A neutral Y vacancy (4-fold site) in SrCaY4S8 (space group R3m) (28-atom cell, from the pure elements) was studied in HSE06 (remark: doubtful: the cells may differ in a second way, such as a distortion that only some of them made, so their differences needn't come from the stated change), where its defect formation enthalpy ΔHf equals 8.14 eV.
A neutral vacancy on the Ir sublattice (V_Ir) in tetragonal La2RuIrP2O2 (space group P-4m2) (32-atom simulation cell, with respect to the elemental phases) was studied in r²SCAN+rVV10, where its defect formation enthalpy ΔHf equals 2.10 eV.
Within HSE06, neutral antisite Au on the Si sublattice (Au_Si) in rhombohedral RbAu3Si (space group R3) (35-atom simulation cell, with respect to the elemental phases) (remark: doubtful: it includes the strain energy of another functional's geometry) is found to have a defect formation enthalpy ΔHf of 1.56 eV.
Neutral interstitial In (In_i) in trigonal La3Pt2NiIn3 (space group P31m) (27-atom simulation cell, with respect to the elemental phases) was studied in PBEsol, where its defect formation enthalpy ΔHf equals 2.75 eV.
Within GAM, a neutral Mg-on-In antisite in Mg5In (space group Cmmm) (36-atom cell, In-rich) (remark: doubtful: it includes the strain energy of another functional's geometry) is found to have a defect formation enthalpy ΔHf of 0.19 eV.
A neutral vacancy on the Ti sublattice (V_Ti) (14-fold site) in orthorhombic Ti3W (space group Cmcm) (W-rich limit, 32-atom supercell) was studied in PET-OMAD-S (machine-learned potential), where its defect formation enthalpy ΔHf equals 1.81 eV.
Neutral antisite Ga on the Mg sublattice (Ga_Mg) (site 4 of 5) in tetragonal Mg14GaSn (space group P4/mmm) (32-atom simulation cell, with respect to the elemental phases) was studied in LAK (remark: doubtful: it includes the strain energy of another functional's geometry), where its defect formation enthalpy ΔHf equals -0.10 eV.
Within LDA, neutral antisite Y on the Ag sublattice (Y_Ag) (6-fold site) in cubic YAg5 (space group F-43m) (Ag-rich limit, 24-atom supercell) (remark: doubtful: it includes the strain energy of another functional's geometry) is found to have a defect formation enthalpy ΔHf of 0.90 eV.